vdW-DF-C09 predicts that InRhZrMg (F-43m, #216) has an effective mass of electrons of 0.70 m₀.
HISS gives HfIn2SiO7 (Cm, #8) an effective mass of electrons of 0.44 m₀.
r2SCAN+rVV10 gives Bi3GaS3Se3 (Pm) an effective mass of electrons of 0.38 m₀.
rev-vdW-DF2 gives MoWZn2N4 (P-6m2, #187) (remark: doubtful: the gap is so narrow that the bands may be inverted) an effective mass of electrons of 0.48 m₀.
r2SCAN+rVV10+SOC gives Hg2SiTe4 (I-42m) an effective mass of electrons of 0.11 m₀.
GGA-PBEsol predicts that LuS2 (C2/m, #12) has an effective mass of electrons of 0.36 m₀.
HSE predicts that BSi2As (I-42d, #122) has an effective mass of electrons of 0.28 m₀.
r²SCAN predicts that Zn4SrO5 (C2/m, #12) has an effective mass of electrons of 0.25 m₀.
HSE06+D3(BJ) gives a sheet of RhTeCl (C2/m, #12) (1-layer-thick film) an effective mass of electrons of 0.42 m₀.
rev-vdW-DF2 gives Ac2SiI2 (C2/m) (remark: doubtful) an effective mass of electrons of 0.34 m₀.
mBJ gives Hg2TeO4 (P2/c, #13) an effective mass of electrons of 0.31 m₀.
LDA gives MgCu2SiSTe3 (Cm) (remark: doubtful) an effective mass of electrons of 0.16 m₀.
GGA-PBEsol predicts that Cs3RbAu2P2 (Pm) has an effective mass of electrons of 0.38 m₀.
HSE predicts that SrBa2Si3O9 (R-3m, #166) has an effective mass of electrons of 0.41 m₀.
HISS predicts that a sheet of CrTe2I (C2/m, #12) (1-layer-thick film) has an effective mass of electrons of 0.63 m₀.
HSE gives PdK2Te2 (Immm, #71) an effective mass of electrons of 0.38 m₀.
LAK gives BiSbSe2Te (P2_1/m, #11) an effective mass of electrons of 0.17 m₀.
HSE06+D3 predicts that Bi2SrO4 (R-3m, #166) has an effective mass of electrons of 1.70 m₀.
BEEF-vdW predicts that W2S3Te (C2/m, #12) has an effective mass of electrons of 0.58 m₀.
r²SCAN predicts that Sn4S7O (R3m, #160) has an effective mass of electrons of 0.45 m₀.
LDA predicts that MgCd2STe2 (P3m1) has an effective mass of electrons of 0.10 m₀.
HSE06+D3 predicts that a sheet of Al2Se5 (C2/m, #12) (1-layer-thick film) has an effective mass of electrons of 0.30 m₀.
rev-vdW-DF2 gives BiSbSeTe2 (R3m, #160) an effective mass of electrons of 0.10 m₀.
AM05 predicts that GaAlK2Se4 (C2, #5) has an effective mass of electrons of 0.28 m₀.
HSE12 gives Bi4SrBaS12 (C2/m, #12) an effective mass of electrons of 0.24 m₀.
LDA predicts that a sheet of rhombohedral Bi2Te3 (2-layer slab) has an effective mass of electrons of 0.08 m₀.
HSE03 predicts that Bi2Sc2Sb2Te9 (Cm, #8) (remark: doubtful: differences from other cells or methods may come from unequal k-meshes, smearings or other settings) has an effective mass of electrons of 0.78 m₀.
r2SCAN+D3(BJ) predicts that a sheet of PoBiBr (P3m1, #156) (2-layer slab) has an effective mass of electrons of 0.18 m₀.
SCAN gives AlB2P2As (I-4m2) (remark: doubtful) an effective mass of electrons of 0.40 m₀.
r²SCAN gives Ag2Cs3Cl3Br2 (I4/mmm, #139) an effective mass of electrons of 0.35 m₀.
GGA-PBEsol gives Sr3BaS4 (P4/mmm, #123) (remark: doubtful) an effective mass of electrons of 0.42 m₀.
PBEsol+D3 predicts that RbLiH2Br4 (I222) has an effective mass of electrons of 0.34 m₀.